{"compound": "Sn2GeSe6", "space_group": "P-31m", "method": "rev-vdW-DF2", "formation energy [eV per atom]": -0.3}
{"compound": "BiGaS3", "system": "freestanding sheet", "method": "r2SCAN", "remark": "doubtful: it includes the strain energy of another functional's geometry", "formation energy [eV per atom]": -0.5}
{"compound": "Zr3Cu3AuPb2", "space_group": "P-62m", "method": "SevenNet-l3i5 (machine-learned potential)", "formation energy [eV per atom]": -0.1}
{"compound": "ordered W0.5Mo0.5SSe", "space_group": "Cm", "system": "freestanding sheet, 1L", "method": "MACE-MPA-0+D3(BJ) (machine-learned potential)", "formation energy [eV per atom]": -0.7}